| Crystal | Symmetry | Functional | Mean distance from the Ti site to its 6 nearest neighbours [Å] |
|---|---|---|---|
| TiSn$_{3}$S$_{4}$Se$_{4}$ | Pm, no. 6 | r2SCAN+rVV10 | 2.540 |
| ZrTi$_{2}$S$_{3}$Se$_{3}$ | Cm, no. 8 | r2SCAN+D3(BJ) | 2.491 |